Relaxed structures from a DFT study of these cases:
- the reaction Al* + TMEDA(g) → Al(TMEDA)* (TMEDA = tetramethylethylenediamine) at a top Al atom (originally bonded to 6 F) on α-AlF3(01-12) at its sixfold site
- the reaction Al(TMEDA)* + 3 F* → Al vacancy + AlF3(TMEDA)(g) (TMEDA = tetramethylethylenediamine) at a top Al atom (originally bonded to 6 F) on α-AlF3(01-12) at its sixfold site
- the reaction Al* + 3 F* → Al vacancy + AlF3(g) at a top Al atom (originally bonded to 6 F) on α-AlF3(01-12) at its sixfold site
- the reaction Al* + 3 F* + TMEDA(g) → Al vacancy + AlF3(TMEDA)(g) (TMEDA = tetramethylethylenediamine) at a top Al atom (originally bonded to 6 F) on α-AlF3(01-12) at its sixfold site
- the vacancy left by removing a top Al atom (originally bonded to 6 F) and 3 F on α-AlF3(01-12) at its sixfold site
- the etch reaction AlF3(s) + TMEDA(g) → AlF3(TMEDA)(g) (TMEDA = tetramethylethylenediamine) of bulk AlF3 (R-3c)
- a top Al atom (originally bonded to 6 F) carrying 1 TMEDA (TMEDA = tetramethylethylenediamine) on α-AlF3(01-12) at its sixfold site

They can include metastable forms and reference structures, such as a clean host or a free molecule. Learned potentials proposed many of the starting structures, and made any amorphous part.

A slab (Al48C6F144H16N2), relaxed in r2SCAN+rVV10 with the first 56 atoms held:
216
Lattice="13.872 0 0 0.5614 13.8607 0 0 0 30" pbc="T T F"
F 6.68 0.451 6
F 13.616 0.451 6.001
F 3.353 3.916 6
F 10.285 3.914 6.001
F 6.958 7.379 6.001
F 13.898 7.383 6
F 3.633 10.847 6
F 10.57 10.849 6
F 1.965 0.369 7.363
F 8.901 0.369 7.363
F 3.991 1.794 7.396
F 10.927 1.794 7.397
F 5.574 3.834 7.363
F 12.509 3.834 7.362
F 0.663 5.26 7.395
F 7.6 5.259 7.396
F 2.246 7.3 7.363
F 9.181 7.299 7.362
F 4.272 8.725 7.396
F 11.207 8.725 7.395
F 5.854 10.765 7.363
F 12.791 10.765 7.363
F 0.944 12.19 7.396
F 7.88 12.19 7.396
Al 0.153 0.141 7.579
Al 7.089 0.141 7.579
Al 3.762 3.606 7.579
Al 10.697 3.606 7.58
Al 0.434 7.072 7.579
Al 7.37 7.071 7.579
Al 4.042 10.536 7.579
Al 10.978 10.537 7.579
Al 3.605 0.18 7.966
Al 10.541 0.18 7.967
Al 0.277 3.646 7.966
Al 7.214 3.645 7.967
Al 3.886 7.111 7.966
Al 10.822 7.111 7.965
Al 0.559 10.576 7.966
Al 7.494 10.576 7.966
F 6.93 1.913 8.076
F 13.866 1.913 8.076
F 2.002 3.298 8.083
F 8.938 3.297 8.086
F 3.603 5.378 8.076
F 10.539 5.378 8.075
F 5.611 6.763 8.085
F 12.546 6.763 8.082
F 7.211 8.843 8.075
F 14.147 8.843 8.077
F 2.283 10.227 8.084
F 9.219 10.228 8.083
F 3.883 12.308 8.076
F 10.819 12.308 8.077
F 5.891 13.693 8.084
F 12.827 13.693 8.084
F 4.141 3.332 9.412
F 0.814 6.793 9.419
F 7.742 6.804 9.42
F 4.424 10.269 9.417
F 1.1 13.73 9.418
F 8.034 13.738 9.421
F 11.044 3.37 9.474
F 11.335 10.303 9.462
F 3.293 0.611 9.614
F 10.223 0.574 9.62
F 6.928 4.085 9.615
F 13.834 4.066 9.613
F 3.557 7.543 9.61
F 10.501 7.496 9.616
F 7.197 11.014 9.613
F 14.13 11.001 9.614
F 5.464 0.614 10.878
F 12.394 0.592 10.873
F 0.686 2.008 10.88
F 7.611 2.028 10.872
F 2.122 4.053 10.871
F 4.268 5.485 10.856
F 5.722 7.533 10.858
F 12.671 7.508 10.859
F 0.963 8.928 10.872
F 7.876 8.954 10.87
F 2.419 10.996 10.861
F 9.35 11.009 10.948
F 4.559 12.419 10.873
F 9.079 4.095 11.002
F 11.204 5.454 10.98
F 11.504 12.414 10.979
Al 0.274 0.267 11.126
Al 7.217 0.284 11.131
Al 3.878 3.745 11.116
Al 0.545 7.199 11.133
Al 7.476 7.218 11.131
Al 4.162 10.674 11.13
Al 11.107 10.661 11.235
Al 3.749 0.283 11.343
Al 0.41 3.737 11.343
Al 10.825 3.728 11.262
Al 7.35 3.76 11.344
Al 4.012 7.214 11.339
Al 10.95 7.201 11.346
Al 0.707 10.66 11.347
Al 7.632 10.686 11.348
Al 10.677 0.283 11.353
F 3.496 2.047 11.615
F 10.394 2.029 11.592
F 5.593 3.423 11.585
F 12.556 3.374 11.61
F 7.073 5.521 11.615
F 14.04 5.497 11.616
F 2.264 6.876 11.61
F 9.183 6.888 11.61
F 10.697 8.946 11.594
F 3.77 8.976 11.615
F 12.846 10.313 11.596
F 5.872 10.357 11.59
F 14.333 12.432 11.615
F 7.368 12.456 11.611
F 2.557 13.819 11.616
F 9.484 13.818 11.632
F 3.559 4.225 12.836
F 6.932 0.773 12.873
F 13.825 0.754 12.857
F 14.107 7.646 12.881
F 7.122 7.691 12.859
F 3.871 11.148 12.87
F 11.364 6.92 13.036
F 1.162 10.363 13.043
F 10.873 11.029 12.966
F 4.165 0.014 13.062
F 11.054 0.183 13.102
F 0.747 3.487 13.091
F 7.707 3.483 13.06
F 10.669 3.995 13.09
F 4.391 6.929 13.063
F 7.94 10.393 13.067
F 5.709 4.182 14.283
F 9.286 7.656 14.302
F 11.539 9.006 14.289
F 13.035 11.074 14.279
F 1.294 12.543 14.324
F 8.157 12.567 14.348
F 2.148 0.672 14.362
F 4.35 2.151 14.401
F 2.369 7.543 14.422
F 4.527 9.07 14.405
Al 0.415 0.386 14.471
Al 7.288 0.422 14.517
Al 3.998 3.883 14.466
F 0.903 5.596 14.527
F 7.857 5.654 14.462
Al 0.617 7.354 14.539
Al 7.563 7.397 14.499
Al 4.254 10.815 14.52
F 5.995 11.038 14.493
F 9.043 0.686 14.699
F 12.686 4.07 14.723
Al 7.411 3.897 14.844
Al 11.051 7.386 14.82
Al 11.303 10.716 14.76
Al 10.845 0.321 14.933
Al 3.892 0.407 14.888
F 11.153 2.087 14.853
Al 0.606 3.815 14.929
Al 10.904 3.901 14.925
Al 4.138 7.322 14.897
Al 0.828 10.805 14.87
Al 7.799 10.802 14.894
F 11.02 12.497 14.91
F 2.392 3.472 14.974
F 10.659 5.635 14.992
F 9.526 10.443 14.988
F 12.65 0.046 15.085
F 5.682 0.065 15.122
F 0.254 2.002 15.141
F 7.094 2.078 15.093
F 9.154 3.554 15.077
F 3.832 5.504 15.127
F 5.937 7.031 15.083
F 12.867 7.02 15.125
F 0.524 9.004 15.148
F 2.638 10.482 15.099
F 4.114 12.476 15.115
F 7.413 9.009 15.174
F 7.004 4.233 16.438
F 10.678 7.704 16.424
F 11.668 10.567 16.395
F 0.627 11.352 16.437
F 3.574 0.844 16.465
F 3.856 7.72 16.49
F 7.575 11.303 16.478
F 0.654 4.052 16.59
H 9.438 1.986 16.877
H 9.113 13.554 16.895
N 10.613 0.276 16.986
H 12.265 2.332 17.022
N 10.977 3.981 17.038
H 10.268 12.209 17.073
H 12.956 4.769 17.155
H 11.636 5.98 17.234
H 9.47 5.421 17.318
H 12.574 12.583 17.335
H 8.864 3.774 17.441
C 10.042 13.23 17.362
H 12.675 0.356 17.544
C 10.247 1.625 17.511
C 11.967 4.989 17.528
C 11.382 2.65 17.576
C 9.699 4.418 17.674
C 12.365 13.587 17.703
H 9.904 13.271 18.444
H 9.824 1.49 18.51
H 11.696 2.785 18.615
H 11.986 4.945 18.621
H 9.846 4.459 18.757
H 12.144 13.545 18.773

A slab (Al48C6F144H16N2), relaxed in r2SCAN+rVV10 with the first 56 atoms held:
216
Lattice="13.872 0 0 0.5614 13.8607 0 0 0 30" pbc="T T F"
F 6.68 0.451 6
F 13.616 0.451 6.001
F 3.353 3.916 6
F 10.285 3.914 6.001
F 6.958 7.379 6.001
F 13.898 7.383 6
F 3.633 10.847 6
F 10.57 10.849 6
F 1.965 0.369 7.363
F 8.901 0.369 7.363
F 3.991 1.794 7.396
F 10.927 1.794 7.397
F 5.574 3.834 7.363
F 12.509 3.834 7.362
F 0.663 5.26 7.395
F 7.6 5.259 7.396
F 2.246 7.3 7.363
F 9.181 7.299 7.362
F 4.272 8.725 7.396
F 11.207 8.725 7.395
F 5.854 10.765 7.363
F 12.791 10.765 7.363
F 0.944 12.19 7.396
F 7.88 12.19 7.396
Al 0.153 0.141 7.579
Al 7.089 0.141 7.579
Al 3.762 3.606 7.579
Al 10.697 3.606 7.58
Al 0.434 7.072 7.579
Al 7.37 7.071 7.579
Al 4.042 10.536 7.579
Al 10.978 10.537 7.579
Al 3.605 0.18 7.966
Al 10.541 0.18 7.967
Al 0.277 3.646 7.966
Al 7.214 3.645 7.967
Al 3.886 7.111 7.966
Al 10.822 7.111 7.965
Al 0.559 10.576 7.966
Al 7.494 10.576 7.966
F 6.93 1.913 8.076
F 13.866 1.913 8.076
F 2.002 3.298 8.083
F 8.938 3.297 8.086
F 3.603 5.378 8.076
F 10.539 5.378 8.075
F 5.611 6.763 8.085
F 12.546 6.763 8.082
F 7.211 8.843 8.075
F 14.147 8.843 8.077
F 2.283 10.227 8.084
F 9.219 10.228 8.083
F 3.883 12.308 8.076
F 10.819 12.308 8.077
F 5.891 13.693 8.084
F 12.827 13.693 8.084
F 4.149 3.335 9.414
F 0.822 6.806 9.408
F 7.741 6.806 9.423
F 4.424 10.273 9.426
F 11.367 10.262 9.403
F 8.025 13.73 9.413
F 11.044 3.361 9.469
F 1.057 13.759 9.488
F 3.311 0.597 9.621
F 10.27 0.6 9.621
F 6.916 4.078 9.616
F 13.83 4.055 9.607
F 3.57 7.541 9.614
F 10.493 7.515 9.612
F 7.164 11.006 9.609
F 14.119 11.007 9.614
F 2.133 4.064 10.831
F 12.666 7.53 10.833
F 9.339 10.992 10.842
F 5.466 0.603 10.913
F 0.676 1.994 10.95
F 7.605 2.018 10.868
F 9.064 4.074 10.949
F 4.271 5.486 10.878
F 5.727 7.535 10.878
F 0.957 8.954 10.862
F 7.873 8.95 10.868
F 2.419 11.001 10.873
F 4.585 12.411 10.906
F 11.509 12.406 10.872
F 12.408 0.595 11.047
F 11.196 5.468 10.954
Al 7.219 0.278 11.121
Al 3.875 3.743 11.124
Al 0.542 7.21 11.115
Al 7.48 7.209 11.138
Al 4.163 10.675 11.141
Al 11.1 10.667 11.103
Al 10.813 3.727 11.249
Al 0.292 0.269 11.275
Al 0.413 3.743 11.325
Al 4.014 7.212 11.35
Al 10.954 7.204 11.34
Al 0.703 10.676 11.344
Al 7.628 10.676 11.331
Al 3.748 0.283 11.36
Al 10.677 0.271 11.362
Al 7.35 3.752 11.354
F 3.493 2.044 11.614
F 10.399 2.011 11.627
F 5.593 3.419 11.591
F 12.548 3.395 11.602
F 7.084 5.518 11.619
F 14.031 5.515 11.574
F 2.261 6.895 11.608
F 9.193 6.903 11.615
F 3.771 8.979 11.62
F 10.703 8.977 11.579
F 12.816 10.338 11.604
F 5.878 10.351 11.62
F 7.38 12.439 11.61
F 14.319 12.414 11.65
F 2.587 13.778 11.625
F 9.482 13.784 11.574
F 14.1 7.715 12.832
F 10.753 11.131 12.821
F 6.985 0.754 12.869
F 3.579 4.201 12.862
F 7.159 7.692 12.873
F 3.852 11.139 12.891
F 0.882 3.499 13
F 10.548 4.058 13.008
F 11.372 6.976 13.037
F 4.113 0.042 13.106
F 0.134 0.609 13.07
F 7.697 3.48 13.072
F 4.394 6.939 13.075
F 1.138 10.435 13.071
F 8.008 10.383 13.055
F 11.479 13.841 13.109
F 12.683 4.213 14.213
F 0.99 5.65 14.205
F 11.553 9.054 14.325
F 12.956 11.053 14.287
F 8.197 12.524 14.314
F 5.709 4.128 14.393
F 9.322 7.651 14.365
F 4.528 9.076 14.408
Al 11.226 10.75 14.424
Al 7.304 0.396 14.513
F 4.285 2.148 14.526
Al 3.971 3.895 14.514
F 7.861 5.639 14.458
Al 0.646 7.343 14.467
Al 7.595 7.372 14.514
F 2.396 7.589 14.454
Al 4.244 10.801 14.536
F 6.004 11.021 14.479
F 11.112 2.019 14.579
F 2.172 0.691 14.667
F 1.249 12.534 14.683
F 9.031 0.584 14.796
Al 10.988 3.877 14.804
Al 0.506 3.966 14.759
Al 10.813 0.315 14.938
Al 3.929 0.38 14.946
Al 0.415 0.462 14.905
Al 7.477 3.872 14.901
Al 4.158 7.329 14.918
Al 11.099 7.329 14.863
Al 0.81 10.776 14.889
Al 7.798 10.79 14.872
F 12.552 0.035 15.05
F 0.119 2.217 14.981
F 2.334 3.577 15.043
F 10.672 5.631 15.013
F 9.605 10.442 15.04
F 6.274 13.851 15.048
F 7.116 2.041 15.098
F 9.216 3.546 15.091
F 3.849 5.535 15.146
F 12.913 6.989 15.072
F 5.96 7.054 15.092
F 0.502 8.984 15.054
F 4.123 12.441 15.147
F 11.088 12.378 15.059
F 7.457 9.015 15.16
F 2.618 10.479 15.164
F 0.348 4.52 16.334
F 11.501 3.692 16.403
F 10.835 7.859 16.426
F 7.121 4.213 16.498
F 3.902 7.761 16.508
F 14.15 10.976 16.48
F 7.619 11.303 16.457
F 3.903 0.663 16.6
H 9.303 13.035 16.917
N 10.616 0.217 17.016
N 0.464 0.64 17.018
H 2.283 1.744 16.982
H 12.613 1.837 16.968
H 0.811 2.742 17.195
H 12.859 12.818 17.166
H 9.046 1.611 17.26
H 10.693 12.011 17.291
C 1.306 1.81 17.44
H 10.653 2.333 17.359
H 1.06 12.416 17.484
C 10.248 12.988 17.452
H 2.64 13.233 17.452
C 12.976 0.995 17.56
C 10.062 1.463 17.625
C 12.505 13.734 17.639
C 1.592 13.326 17.735
H 1.434 1.757 18.524
H 10.048 13.106 18.517
H 13.144 1.389 18.566
H 10.027 1.344 18.711
H 12.303 13.493 18.687
H 1.544 13.506 18.813
